Simulation summary

1. hexagonal TaN (tantalum nitride) in #189, W impurity, Δμ_i ≤ 0 and vacancy E_f ≥ 0 as the only bounds on the rich limits, no limits from other compounds: optB86b-vdW on r²SCAN geometries (remark: the same calculation in r2SCAN missed its lab check; may not be converged with the cell's size; this route is in doubt) Ta-rich equilibrium activation enthalpy of diffusion via V_Ta, with its most stable site as the zero of energy 6.75 eV, activation energy for Ta-vacancy-mediated diffusion at equilibrium under N-rich conditions, referenced to the most stable site 4.07 eV